Computed values

* bare (100) face of TiN vs. amorphous Al<sub>2</sub>O<sub>3</sub> with 7.2 OH per nm², initial uptake of MoOCl4 with no inhibitor, P<sub>prec</sub> = 10 Pa: transition-state theory on r²SCAN+rVV10 (no better than guessing on published processes) (remark: this method missed its lab check on sticking probabilities; first steps on ideal surfaces, not a film's selectivity; one patch of a glass that a learned potential made; the slab has a lower form; this approach missed its lab check on selectivity; uptake on TiN(100) may be too high) decimal log of the ratio of uptake rates on TiN(100) and on Al<sub>2</sub>O<sub>3</sub> at 250 °C 0.0, decimal log of the ratio of uptake rates on TiN(100) and on Al<sub>2</sub>O<sub>3</sub> at 400 °C 0.0, decimal log of the ratio of uptake rates on TiN(100) and on Al<sub>2</sub>O<sub>3</sub> at 550 °C 0.0